Formula; Space group; Case; Method; Remark; Result
Ga4NiCo2Ir; R-3m; (11-20) face, film 6.2 angstroms in thickness; HSE06; -; theoretical energy gap 0.0 eV
ordered ZnIn1.5Al0.5O4; R-3m; Pb_In center, site fraction 1/6; HSE06; doubtful: it includes the strain energy of another functional's geometry; substitutional energy 3.4 eV
ordered GaTe0.5S0.5; Cm; Si_Ga center (site 1 of 6), site fraction 1/18; HSE06+D3(BJ); doubtful; substitutional energy 1.8 eV
PtNa2S2; Immm; (010) face, film 13.2 angstroms in thickness; PBEsol; -; electron affinity χ 4.1 eV
SnGe2Se2Te; Cmc21; (110) surface, 11.4 Å film; LDA; -; ionization energy 4.8 eV
AgBC4N4; P-43m; Ru_Ag center, site fraction 1/4; OFR2; -; "net spin magnetisation per cell 3 μB; max. atomic spin moment ms 2.112 μB"
CdCu2GeSTe3; Cm; (010) face, film 8.4 angstroms in thickness; PBEsol; -; electron affinity χ 4.0 eV
BaPdP; P213; B substituting for P, 1 in 16; PET-OMat-S (machine-learned potential); -; substitutional energy 2.3 eV